Computed values

According to MACE-MPA-0 (machine-learned potential), CoIrRe₆ [P4/mmm] has an elastic constant C44 of 206.5 GPa, a Poisson's ratio (Hill average) of 0.275, a longitudinal speed of sound in a polycrystal of 5.451 km/s, a transverse speed of sound in a polycrystal of 3.037 km/s and an elastic Debye temperature of 414.1 K.